Calculated properties

Within DFT (r2SCAN), CdTi2ZrC2 (space group P6_3/mmc, #194) is found to have a heat of formation of -0.75 eV per atom.
Rh2SbTe6 (space group P-31m) was studied in DFT (r2SCAN), where its heat of formation equals -0.32 eV per atom.